According to r2SCAN, orthorhombic Ta3CSb [Cmcm] has a states at Fermi level with spin-orbit coupling of 0.43 per eV per atom.
According to r2SCAN, tetragonal Zn4AgHf [P4/mmm] has a states at Fermi level with spin-orbit coupling of 0.33 per eV per atom.
At the r2SCAN level, Zr2FeIr [P4/mmm] shows a states at Fermi level with spin-orbit coupling of 0.64 per eV per atom and a cohesive energy with spin-orbit coupling of 6.06 eV/atom.
According to r2SCAN, rhombohedral Sn4Rh2Ni [R-3m] has a states at Fermi level with spin-orbit coupling of 0.42 per eV per atom.